First-principles data

Q: What does GGA-PBEsol give for a (100)-oriented MnVO$_4$ surface (space group Cmmm) (film 9.4 angstroms in thickness)?
A: The surface energy is 0.86 J/m².

Task: estimate the PET-MAD-S 1.6 (machine-learned potential) result for a (100)-oriented ordered Hf$_{0.8}$Ti$_{0.2}$C surface (space group C2/m) (film 18.6 angstroms in thickness).
Answer: surface energy 4.22 J/m²